AcYF6 [P4_2/m] by r2SCAN => volume per atom 15.2 Å^3/atom
Pd9Sc2Sb [P4/mmm] by r2SCAN => N(EF) with SOC 0.19 per eV per atom
Sn2ZnPdBa [I-4m2] by r2SCAN => minimum Pd–Sn interatomic distance 2.72 Å, minimum Zn–Sn interatomic distance 2.72 Å, minimum Ba–Sn interatomic distance 3.65 Å
SnPd3Sr2As4 [P-4m2] by r2SCAN => Bader partial charge averaged over Sr sites 1.44 e, Bader partial charge averaged over Pd sites -0.42 e, Bader partial charge averaged over Sn sites 0.42 e, Bader partial charge averaged over As sites -0.51 e